perovskite BaZrO3 with 1 La for Ba and 1 K for Ba in 8 formula units, lowest arrangement found, stress-free, space group P-4m2, pseudocubic axes a ≤ b ≤ c by PBEsol on r2SCAN+rVV10 geometries (remark: not checked against measurements) -> ⟨Z*$_{aa}$⟩ of O -2.91 e, average Born effective charge of O along the b axis -2.91 e, ⟨Z*$_{cc}$⟩ of O -2.93 e
rutile-type TiO$_2$ with 4 Zn and 8 Sb substituted on the Ti sublattice per 12-formula-unit cell, lowest-energy configuration found, zero stress, space group P42/mnm, axes of the ideal rutile cell with a ≤ b by PBEsol on r2SCAN+rVV10 geometries (remark: not checked against measurements) -> ⟨Z*$_{aa}$⟩ of O -2.00 e, average Born effective charge of O along the b axis -2.00 e, ⟨Z*$_{cc}$⟩ of O -2.16 e
perovskite-structured NaTaO$_3$, (110) film at +2% biaxial strain, space group Pna21, pseudocubic axes a ≤ b by PBEsol on r2SCAN+rVV10 geometries (remark: not checked against measurements) -> ⟨Z*$_{aa}$⟩ of O -3.14 e, average Born effective charge of O along the b axis -3.14 e, ⟨Z*$_{cc}$⟩ of O -3.09 e
Ruddlesden-Popper Sr$_5$Ti$_4$O$_{13}$ supercell (2 f.u.) containing 2 K on the Sr sublattice and 2 Ta on the Ti sublattice, most stable ordering found, fully relaxed to zero stress, space group C2, a ≤ b in the undistorted Ruddlesden-Popper cell by PBEsol on r2SCAN+rVV10 geometries (remark: not checked against measurements) -> ⟨Z*$_{aa}$⟩ of O -3.05 e, average Born effective charge of O along the b axis -3.05 e, ⟨Z*$_{cc}$⟩ of O -2.70 e
rutile-type TiO$_2$–HfO$_2$ superlattice with (100) interfaces, alternating 7 and 1 cation planes, zero stress, space group P2/m, ideal rutile axes by PBEsol on r2SCAN+rVV10 geometries (remark: not checked against measurements; the rutile cell can't hold a distortion that may lower it) -> ⟨Z*$_{aa}$⟩ of O -3.10 e, average Born effective charge of O along the b axis -3.12 e, ⟨Z*$_{cc}$⟩ of O -3.72 e